compound, symmetry, case, theory, remark, result
CuHg2GaS4, I-42m, -, r2SCAN+rVV10, -, bulk modulus K 73 GPa
Bi2Ge3S6, "R3m, No. 160", -, r2SCAN+rVV10, -, D_calc 5.45 g/cm3; decomposition energy (negative if stable) 130 meV/atom; cohesive energy 3.49 eV atom⁻¹; D(EF) 0.16 per eV per atom
G-phase Ti6Ni7Al16, -, -, r²SCAN, -, computed electronic band gap 0.0 eV
Sb3AsTe6, "R3m, No. 160", -, "an independent-particle absorption spectrum (r2SCAN+D4, shifted to HSE06's gap)", -, computed absorption onset offset E_onset − Eg 0.08 eV; birefringence at 589 nm 1.489; refractive index at a wavelength of 589 nm 5.40
LaNbSi, "P4/nmm, No. 129", -, rev-vdW-DF2, -, magnetization M 0.0 μB per atom
Sc6NbO12, R-3, -, r²SCAN, the magnetic order is undecided, highest magnetic moment on any atom 0.09 Bohr magnetons; magnetization 0.05 T; magnitude of the spin polarization at the Fermi level 92 %; energy of the lowest non-ferromagnetic order relative to the ferromagnetic state 2 meV per magnetic atom
Li2SrAl2Ge2, "R-3m, No. 166", (10-14) surface, r²SCAN, -, surface energy σ 0.7 J m⁻²
SmPtGa, "Pnma, No. 62", (201) surface, r²SCAN, -, work function Φ 3.4 eV